Computed values

intermediate complex in the ligand exchange ReF6 + BCl3 → ReClF5 + BCl2F in the gas phase, doublet, with both the old and the new bonds; ωB97X-D3(BJ); Re–F separation for the bond that undergoes scission in the reaction: 2.17 Å; Re-F MBO (bond broken on reaction): 0.36; B–Cl separation for the bond that undergoes scission in the reaction: 1.98 Å; B-Cl MBO (bond broken on reaction): 0.75; d(Re–Cl) for the bond formed by the reaction: 2.46 Å; rhenium-chlorine bond order from Mayer analysis for the bond that the reaction forms: 0.69